Computed values

[ωB97X-D3(BJ)] the gas-phase oxidative addition Pt(CH3)2 + H2S → PtH(CH3)2(SH) (remark: a species has a lower, rearranged form; the path may end in a higher isomer of the product): S-H distance (broken bond, in the product) = 3.66 Å, S-H Mayer bond order (broken bond, in the product) = 0.08, Pt-S distance (new bond in the product) = 2.31 Å, Pt-S Mayer bond order (new bond in the product) = 0.93, Pt-H distance (new bond in the product) = 1.54 Å, Pt-H Mayer bond order (new bond in the product) = 0.82